Computed values

Within optB86b-vdW, WO2Br2 [Fmm2] is found to have a formation energy of -1.49 eV per atom. In the lab, WO2Br2 (phase not stated) shows a formation enthalpy of -710.4 kJ/mol (single crystal).

Within r2SCAN, willemite-II silicon nitride is found to have a strongest infrared line between 770 and 1250 cm⁻¹ of 837 cm⁻¹, a share of the strongest infrared line between 770 and 1250 cm⁻¹ in the strength of all of 90 %, a strength of the strongest infrared line between 770 and 1250 cm⁻¹ of 8411 km/mol per formula unit and a strength per volume of all the infrared lines between 770 and 1250 cm⁻¹ of 127.25 km/mol per Å³.

Within r²SCAN+D4, CuScS2 [P3m1] is found to have a density of 4.00 g/cm³ and an energy above competing phases of -30 meV/atom.

AgBiF4 [P4/mmm] was studied in r2SCAN, where its formation energy equals -2.12 eV per atom.

Within a learned potential, on a structure that the potential relaxed and DFT didn't, CuPCl8 [C2/c] is found to have a volume by a learned potential, on a structure that it relaxed and DFT didn't of 25.97 Å³ per atom, a formation energy by a learned potential, on a structure that it relaxed and DFT didn't of -0.634 eV per atom and an energy above rivals by a learned potential, on a structure that it relaxed and DFT didn't of 55 meV per atom.

Within PBEsol, Ti2MoAl [Fm-3m] is found to have a resistivity at 300 K of a square wire 8 nm wide of 52.8 μΩ cm.

SrClF [P-62m] was studied in HSE06, where its calculated band gap equals 7.30 eV.

PdAuAl4 [R-3m] was studied in r²SCAN, from the optical spectrum, where its plasma energy of the free electrons equals 8.05 eV.